gas-phase reaction AlH(CH3)Cl → Al(CH3)Cl + H | optB88-vdW//PBE0-D3(BJ) (remark: not checked against measurements) | molar enthalpy of reaction at 298 K: 340.7 kJ mol⁻¹
gas-phase reaction of Co(CO)$_{3}$ with HI giving the oxidative-addition product CoHI(CO)$_{3}$ | PBE0-D3(BJ)//ωB97X-D3(BJ) (remark: the same calculation in ωB97M-V missed its lab check on transition metals' reaction enthalpies; the path may end in a higher isomer of the product) | enthalpy change from reactants to products at 298 K: -96.2 kJ mol⁻¹
gas-phase reaction RuF5 → RuF4 + F | RPBE//PBE0-D3(BJ) (remark: not checked against measurements) | molar enthalpy of reaction at 298 K: 288.4 kJ mol⁻¹
the gas-phase oxidative addition Ir(acac) + SiH2Cl2 → Ir(SiH2Cl)(acac)Cl, acac: acetylacetonate | PW6B95-D3(BJ)//ωB97X-D3(BJ) (remark: the same calculation in ωB97M-V missed its lab check on transition metals' reaction enthalpies) | enthalpy change from reactants to products at 298 K: -241.4 kJ mol⁻¹
gas-phase reaction Al(EtCp)Cl2 → Al(EtCp)Cl + Cl | r2SCAN-D4//PBE0-D3(BJ) (remark: not checked against measurements) | molar enthalpy of reaction at 298 K: 465.9 kJ mol⁻¹
gas-phase reaction La(NEtMe)3 + NH3 → La(NH2)(NEtMe)2 + HNEtMe | ωB97M(2)//PBE0-D3(BJ) (remark: not checked against measurements) | reaction enthalpy change, ΔH$_{rxn}$ (298 K): -0.3 kJ mol⁻¹
metathesis reaction AlH(CH$_{3}$)$_{2}$ + SiH$_{2}$Cl$_{2}$ → AlH$_{2}$(CH$_{3}$) + SiHCl$_{2}$CH$_{3}$ in the gas phase | ωB97M-V//ωB97X-D3(BJ) (remark: not checked against measurements) | enthalpy change from reactants to products at 298 K: -15.5 kJ mol⁻¹ | reaction Gibbs energy Δ$_{r}$G at 100 °C and 1 bar: -13.9 kJ mol⁻¹ | reaction Gibbs energy Δ$_{r}$G at 200 °C and 1 bar: -13.9 kJ mol⁻¹ | reaction Gibbs energy Δ$_{r}$G at 300 °C and 1 bar: -14.0 kJ mol⁻¹ | reaction Gibbs energy Δ$_{r}$G at 400 °C and 1 bar: -14.2 kJ mol⁻¹
the gas-phase reaction MgCp2 + HF → MgCpF + CpH | ωB97M-V//PBE0-D3(BJ) (remark: not checked against measurements) | reaction enthalpy change, ΔH$_{rxn}$ (298 K): -26.0 kJ mol⁻¹ | ΔG (298 K, 1 bar): -36 kJ mol⁻¹ | ΔG (500 K, 1 bar): -44 kJ mol⁻¹ | ΔG (700 K, 1 bar): -51 kJ mol⁻¹
gas-phase reaction CH3CH(CH3)NHCCH → CH3CHNHCCH + CH3 | PBE0-D3(BJ) (remark: not checked against measurements) | molar enthalpy of reaction at 298 K: 335.4 kJ mol⁻¹ | ΔS at 298 K and 1 bar: 181 J/(mol K)
gas-phase reaction MgH2 + H2O → MgH(OH) + H2 | ωB97M-V//PBE0-D3(BJ) (remark: not checked against measurements) | reaction enthalpy change, ΔH$_{rxn}$ (298 K): -104.8 kJ mol⁻¹ | ΔG (298 K, 1 bar): -106 kJ mol⁻¹ | ΔG (500 K, 1 bar): -106 kJ mol⁻¹ | ΔG (700 K, 1 bar): -106 kJ mol⁻¹
gas-phase protolysis Si(CH3)3(N(CH3)2) + HCl → SiCl(CH3)2(N(CH3)2) + CH4 | CCSD(T)//ωB97X-D3(BJ) | enthalpy change from reactants to products at 298 K: -120.7 kJ mol⁻¹
gas-phase reaction WF6 + cyclo[OSiH2OSiH2] → W(OSiH2OSiH2F)F5, second reactant: a molecular model of a siloxane ring of two Si; surface modeled: silica | CCSD(T)//ωB97X-D3(BJ) (remark: not checked against measurements) | enthalpy change from reactants to products at 298 K: -186.6 kJ mol⁻¹